1. hexagonal La₂O₃ [P3̄m1, No. 164], Zr–O defect pair (Zr_La–Oᵢ), energetically preferred configuration in each charge state: r2SCAN (remark: the supercell may bias an open shell's anisotropy; not checked against measurements) ∂E^f/∂ε_biax, (001) plane, tensile ε > 0, q = +2, EF = VBM 95 meV/%, rate of change of the formation energy with uniaxial-stress tensile strain along [100], q = +2, Fermi energy at the valence band edge, lowest value over orientations -33 meV/%, strain coefficient of the formation energy (tension positive) for uniaxial loading along [100] with free lateral relaxation, most positive over orientations, charge +2, Fermi level at EV 70 meV/%
2. m-HfO₂, Si–Sn defect pair (SiHf–SnHf), energetically preferred configuration in each charge state: HSE06 (remark: the supercell may bias an open shell's anisotropy; not checked against measurements) ∂E^f/∂ε_biax, (001) plane, tensile ε > 0, q = +1, EF = VBM 120 meV/%, strain coefficient of the formation energy for uniaxial stress along [100], tension positive, charge state q = +1, EF = VBM 48 meV/%